Compound  Case  Functional  Mean linear thermal expansion coefficient from 300 to 1600 K by molecular dynamics with a DFT-corrected potential [10⁻⁶/K]
CrB-type BNi  temperature: 1600  PET-MAD corrected by r2SCAN, by classical dynamics  14.5